Computed values

SCAN predicts that LuAP (LuAlO3) (space group P63/mmc) has a mean electron mass of 0.37 m_e.

PBE+D3 gives Cd5S4Se (space group R3m) (remark: doubtful: it includes the strain energy of another functional's geometry) an energy of formation of -0.69 eV/atom.

rev-vdW-DF2 predicts that MnPTe3 (space group R-3) has a density of states within about 0.2 eV of the Fermi level of 0.833 states/eV per atom, a spin polarisation near the Fermi level of -55.78 % and a largest spin moment on one atom of 1.872 μB.

r2SCAN meta-GGA predicts that ZrWC2 (space group P4/mmm) (on the lattice of ZrTaC2) has a bulk modulus of 252 GPa.

HSE06@PBE predicts that SnWO5 (space group Pmc21) (+2% strain along the [001] axis, no transverse cell relaxation) has a computed smallest direct gap of 3.655 eV.

DFT (PBEsol) predicts that InGa (space group Pm-3m) (remark: doubtful) has a mean Fermi velocity of 14.41 10⁵ m/s.

GW (G0W0 from LDA) gives YSeH (space group P-6m2) (+1.5% biaxial strain parallel to (0001)) a computed smallest direct gap of 2.833 eV.

DFT (PBE) gives YSc3GaN5 (space group R3m) a mean electron mass of 0.30 m_e.

PBE+U gives NiHfNb2O8 (space group P2) a lattice constant a of 4.810 Å, a lattice constant b of 5.785 Å, a lattice constant c of 5.126 Å and a β of the conventional cell of 90.50 °.

SevenNet-l3i5 (machine-learned potential) predicts that cesium lithium tungstate (CsLiWO4) (space group F-43m) has a shear modulus (Hill average) of 11.15 GPa, a Young's modulus (Hill average) of 29.90 GPa, an elastic constant C11 of 38.84 GPa, an elastic constant C12 of 27.43 GPa, an elastic constant C44 of 17.42 GPa and a Poisson's ratio (Hill average) of 0.341.

DFT (PBEsol) predicts that MgHgSe2 (space group R3m) has a volume of 27.5 Å³/atom.

DFT (PBE) predicts that cubic spinel cadmium indate (+0.8% biaxial strain parallel to (001)) has a mean electron mass of 0.15 m_e.